Calculated properties

Within DFT-r2SCAN, monoclinic Cu3 Ni4 O48 Pb1 V16 (#5) is found to have a density of 3.84 g/cm³, an energy above competing phases of 16 meV/atom and a cohesive energy of 5.58 eV/atom. Ag3AsSe4 (Pmn21) was studied in DFT-r2SCAN, where its density equals 5.86 g/cm³, its energy above competing phases equals 25 meV/atom and its cohesive energy equals 2.81 eV/atom. Within r²SCAN+U, monoclinic HfVO4 (hafnium vanadium oxide) (#13) is found to have a density of 7.90 g/cm³ and an energy above competing phases of 10 meV/atom. Within r²SCAN+rVV10, trigonal Mo2 S3 Se1 (#156) is found to have a density of 5.44 g/cm³, an energy above competing phases of 7 meV/atom and a cohesive energy of 4.91 eV/atom. trigonal LaAlSi2 (lanthanum aluminum silicide) (#164) was studied in DFT-r2SCAN, where its density equals 4.24 g/cm³, its energy above competing phases equals -5 meV/atom, its cohesive energy equals 4.78 eV/atom and its states at Fermi level equals 0.29 per eV per atom. Within r²SCAN+rVV10, orthorhombic La2 S1 Te2 (#62) is found to have a density of 6.10 g/cm³, an energy above competing phases of 14 meV/atom and a cohesive energy of 5.41 eV/atom. Within DFT-r2SCAN, orthorhombic Mg3WN4 (magnesium tungsten nitride) (#31) is found to have a density of 5.07 g/cm³, an energy above competing phases of -149 meV/atom and a cohesive energy of 5.11 eV/atom. Within r²SCAN+rVV10, orthorhombic Pt1 Sb1 Si1 (#61) is found to have a density of 9.86 g/cm³, an energy above competing phases of -24 meV/atom and a cohesive energy of 5.07 eV/atom. orthorhombic intermetallic Ti5Pd (#65) was studied in DFT-r2SCAN, where its density equals 5.76 g/cm³, its energy above competing phases equals 48 meV/atom, its cohesive energy equals 4.77 eV/atom and its states at Fermi level equals 0.94 per eV per atom. tetragonal Sb4 Sc5 Te1 (#87) was studied in r²SCAN+rVV10, where its density equals 5.55 g/cm³, its energy above competing phases equals 2 meV/atom, its cohesive energy equals 4.67 eV/atom and its states at Fermi level equals 0.26 per eV per atom. triclinic Mg3ZnV16O36 (magnesium zinc vanadium oxide) (#1) was studied in r²SCAN+U, where its density equals 3.93 g/cm³ and its energy above competing phases equals 64 meV/atom. Within DFT-r2SCAN, triclinic Pb16CrZr15O48 (lead chromium zirconium oxide) (#1) is found to have a density of 7.94 g/cm³, an energy above competing phases of 44 meV/atom and a cohesive energy of 6.02 eV/atom.